Calculated properties

Formula & Space group & Case & Theory & Result \\
\hline
ordered W$_{0.5}$Mo$_{0.5}$Te$_{2}$ & Pmma, no. 51 & temperature: 300 & r2SCAN+rVV10 & κ$_{L}$ along c at 300 K (r2SCAN-BTE) 21.93 W m-1 K-1 \\
Al1 Au1 Li2 Sb2 & #122 & - & hybrid DFT (HSE06) & cell volume per atom 21.5 A^3/atom \\
Cs$_{5}$GeSb$_{2}$As & Pnma, no. 62 & - & hybrid DFT (HSE06) & theoretical E$_{gap}$ 1.12 eV \\
Tl$_{2}$Ca$_{2}$O$_{5}$ & C2/m, no. 12 & - & hybrid DFT (HSE06) & theoretical E$_{gap}$ 1.74 eV \\
CsAu$_{3}$S$_{2}$ & P$\bar{3}$m1, no. 164 & temperature: 900, bands: hse06, carriers: holes, doping: 19 & AMSET without the carriers' screening of phonons (r2SCAN's bands fitted to HSE06's, with spin-orbit coupling) & Seebeck coefficient calculated with AMSET at 900 K and a hole concentration of 10¹⁹ cm⁻³ 459 μV K⁻¹; p-type PF_max (AMSET, 900 K) 4.2 μW/(cm K²); p-type PF_max (AMSET, best axis, 900 K) 5.7 μW/(cm K²); AMSET peak σS² along the most favorable axis divided by σS² along the least favorable axis at equal p-type doping and 900 K 5.4; peak p-type ZT at 900 K with an assumed lattice thermal conductivity 0.31 \\
Sc$_{3}$C$_{4}$ & P4/m, no. 83 & - & DFT (r2SCAN) & E$_{f}$ -0.51 eV/atom \\
AlBO$_{3}$ & C2/c, no. 15 & - & r2SCAN+U & ρ$_{calc}$ 3.81 g/cm³ \\
W2Si3As3S4 & P-6 & - & r2SCAN+rVV10 & net spin moment 0.00 Bohr magnetons per atom \\
LiCu$_{2}$Si$_{3}$P$_{3}$S$_{3}$ & P3$_{1}$, no. 144 & - & r2SCAN+rVV10 & E$_{f}$ -0.54 eV/atom \\
Ca$_{5}$In$_{2}$P$_{6}$ & Pbam, no. 55 & - & DFT (r2SCAN) & E$_{f}$ -1.09 eV/atom \\
BPH$_{4}$ & Amm2, no. 38 & - & r2SCAN+rVV10 & cell volume per atom 10.0 A^3/atom \\
Ni6O7 & P-3m1 & temperature: 300 & Boltzmann equation in PET-OMat, on a structure that the potential relaxed and DFT didn't & Tr(κ$_{L}$)/3 at 300 K (BTE, ML interatomic potential) 19.44 W m-1 K-1; lattice contribution to the thermal conductivity at 300 K, maximum over all directions (Boltzmann transport, machine-learnt potential) 19.81 W m-1 K-1; MLIP-BTE phonon thermal conductivity at 300 K, minimised over all directions 19.26 W m-1 K-1; κ$_{L}$,max/κ$_{L}$,min at 300 K (MLIP, BTE) 1.03; directionally averaged lattice thermal conductivity κ$_{L}$ of the isotopically pure crystal at 300 K from the phonon BTE with an ML potential 19.94 W m-1 K-1; mean relative phonon linewidth at 300 K (BTE, machine-learning potential) 1.98 % \\
MgSc$_{4}$N$_{4}$ & I4/mmm, no. 139 & - & DFT (r2SCAN) & B$_{0}$ 161 GPa \\
Fe$_{5}$CoB$_{2}$ & Pmmn, no. 59 & - & DFT (r2SCAN) & cell volume per atom 9.9 A^3/atom \\
Cu$_{2}$InAlSe$_{4}$ & I$\bar{4}$, no. 82 & - & DFT (r2SCAN) & ρ$_{calc}$ 5.27 g/cm³; energy above the convex hull of competing phases 4 meV/atom; cohesive energy per atom 3.64 eV/atom \\
Mg$_{3}$Ti$_{4}$N$_{7}$ & C2/m, no. 12 & - & DFT (PBEsol) & e-ph-limited resistivity at 300 K, minimised over current direction 33.74 μΩ cm; maximum-to-minimum directional resistivity ratio 1.84; electron-phonon resistivity at 77 K in the Ziman approximation 2.91 μΩ cm; phonon-limited temperature coefficient of resistivity α (300 K) 0.466 % per K; Drude transport lifetime τ$_{tr}$ at T = 300 K 11.3 fs; PBEsol plasma energy 3.16 eV \\
KAl3SnP4 & P3m1 & - & r2SCAN+rVV10 & largest principal value of the r2SCAN BTE lattice thermal conductivity tensor at 300 K 15.26 W m-1 K-1 \\
NbSiSb & P4/nmm, no. 129 & - & r2SCAN, from the optical spectrum & plasma frequency of the conduction electrons 2.39 eV \\
Cs$_{6}$Ti$_{2}$O$_{7}$ & P2$_{1}$/c, no. 14 & - & DFT (r2SCAN) & ρ$_{calc}$ 4.60 g/cm³; energy above the convex hull of competing phases -20 meV/atom; cohesive energy per atom 4.62 eV/atom \\
NaMgScTeSe$_{2}$ & Imm2, no. 44 & - & hybrid DFT (HSE06) & theoretical E$_{gap}$ 1.49 eV \\
ZrTi$_{2}$O$_{3}$ & P$\bar{6}$2m, no. 189 & - & r2SCAN+U & E$_{f}$ -2.72 eV/atom \\
Ti$_{4}$Pd$_{5}$Sb$_{5}$ & I$\bar{4}$, no. 82 & - & DFT (r2SCAN) & E$_{f}$ -0.64 eV/atom \\
AgInSnSe$_{4}$ & I$\bar{4}$, no. 82 & - & r2SCAN+rVV10 & E$_{f}$ -0.46 eV/atom \\
CuPtO$_{2}$ & Pmmm, no. 47 & temperature: 300, grain: 50 & Boltzmann equation in PET-MAD, on a structure that the potential relaxed and DFT didn't & relative coherence contribution to the lattice thermal conductivity at 300 K (BTE, machine-learned potential) 0.24 %; four-phonon scattering fraction for heat-carrying phonons at 300 K (BTE, MLIP) 8.5 %; phonon MFP at 50% of cumulative κ$_{L}$ at 300 K from the Boltzmann transport equation with an MLIP 82.5 nm; phonon thermal conductivity along a at 300 K from the BTE with MLIP force constants 67.85 W m-1 K-1; lattice thermal conductivity along the b axis at 300 K from the Boltzmann transport equation with a machine-learning potential 30.48 W m-1 K-1; c-axis κ$_{lat}$ at 300 K from Boltzmann transport with a machine-learned force field 23.31 W m-1 K-1 \\
ZnNiO$_{2}$ & P3m1, no. 156 & temperature: 300 & Boltzmann equation in PET-OMat, on a structure that the potential relaxed and DFT didn't & relative coherence contribution to the lattice thermal conductivity at 300 K (BTE, machine-learned potential) 3.00 %; four-phonon scattering fraction for heat-carrying phonons at 300 K (BTE, MLIP) 15.0 %; phonon MFP at 50% of cumulative κ$_{L}$ at 300 K from the Boltzmann transport equation with an MLIP 12.7 nm; phonon thermal conductivity along a at 300 K from the BTE with MLIP force constants 7.86 W m-1 K-1; lattice thermal conductivity along the b axis at 300 K from the Boltzmann transport equation with a machine-learning potential 7.86 W m-1 K-1; c-axis κ$_{lat}$ at 300 K from Boltzmann transport with a machine-learned force field 6.66 W m-1 K-1 \\
Ba$_{2}$LaGaTe$_{3}$Se$_{2}$ & Ima2, no. 46 & - & r2SCAN with the gap of HSE06, with independent particles & Im(ñ) of the film at 248 nm 1.96; film n at 248 nm 2.81 \\
ScSbTe$_{3}$ & C2/c, no. 15 & temperature: 600, bands: hse06, carriers: holes, doping: 19 & AMSET without the carriers' screening of phonons (r2SCAN's bands fitted to HSE06's, with spin-orbit coupling) & p-type carrier mobility at 600 K computed with AMSET 11 cm²/Vs; AMSET-calculated p-type mobility at 600 K along the axis with the second-highest mobility 11 cm²/Vs; polar optical phonon (POP) fraction of intrinsic hole scattering at 600 K 95 %; polar optical phonon scattering rate of holes in the pure crystal at 600 K 144.1 per ps; AMSET carrier mobility at a p-type doping level of 10¹⁹ cm⁻³ and T = 600 K 10 cm²/Vs; AMSET-predicted p-type electrical conductivity at a carrier density of 10¹⁹ cm⁻³ and T = 600 K 16 S/cm \\
Sc$_{2}$Al$_{5}$Si & P4/mmm, no. 123 & - & DFT (PBEsol) & B$_{0}$ 91 GPa \\
ZrTi$_{3}$N$_{3}$ & C2/m, no. 12 & - & DFT (r2SCAN) & relative width of the superconducting gap distribution on the Fermi surface in r2SCAN, with any spin-orbit coupling correction 57 %; London magnetic penetration depth of the defect-free crystal (r2SCAN plus any SOC correction) 68 nm; clean-limit coherence length (r2SCAN, with any SOC correction) 210 nm; electron–phonon coupling constant times mean square phonon energy (r2SCAN, including any spin–orbit correction) 872 meV²; ω$_{ln}$ 34.4 meV \\
Ir$_{2}$Al$_{3}$ & Immm, no. 71 & - & DFT (r2SCAN) & signed spin polarisation of the current (majority +, minority −) 0.00 %; minimum plasma frequency over all directions 2.78 eV; maximum directional plasma frequency ω$_{p}$,max 7.06 eV; product of bulk resistivity and electron mean free path 17.0 10⁻¹⁶ Ω m²; ρ × λ (best axis) 8.4 10⁻¹⁶ Ω m²; resistivity × electron MFP, worst axis 39.5 10⁻¹⁶ Ω m² \\
Ta$_{3}$CrFe$_{4}$Sb$_{4}$ & P$\bar{4}$3m, no. 215 & - & DFT (r2SCAN) & max. atomic moment 2.91 Bohr magnetons; magnetization 0.06 T; magnitude of the spin polarization at the Fermi level 100 %; FM stabilisation energy against the most favourable competing order 12 meV per magnetic atom \\
Tl$_{3}$PbNbO$_{5}$ & Cm, no. 8 & (100)-oriented surface & DFT (r2SCAN) & γ$_{surf}$ 0.32 J/m² \\